a-HfO2 with a surface OH coverage of 6.7 per nm², reaction O-H* + LaCp3 → O-La(C5H5)2* + CpH (LaCp3 = tris(cyclopentadienyl)lanthanum) at a full inhibitor layer of butanethiol (bound by BuSH + OH* → C4H9S* + H2O; 3.3 per nm²), 1.19 nm² cell | optB88-vdW//r²SCAN+rVV10 (remark: not checked against measurements; one patch of a glass that a learned potential made; the inhibitors move aside, over an unknown barrier) | transition-state energy relative to the separated reactants: 0.35 eV | barrier height measured from the adsorbed state: 1.71 eV | ΔETS, inhibited minus uninhibited surface, each at its best site: 1.66 eV | energy change of reaction from isolated reactants to adsorbed products: -0.04 eV | E(separated products) − E(separated reactants): 0.19 eV